First-principles data

[PBEsol] ZnMg2O3 in P-3m1, biaxially strained by +3% in the (0001) plane: volume = 9.9 A^3/atom
[PBEsol] CaSnO2 in Pmma: volume = 15.2 A^3/atom
[r2SCAN] Hg4TeSe2S in P-42m: volume = 30.2 A^3/atom
[PBE] In2Zn2Fe2Tb5 in Pbam: volume = 22.6 A^3/atom